Calculated properties

r2SCAN meta-GGA run on TaWB in Fmmm, orthorhombic finished: formation energy = -0.45 eV/atom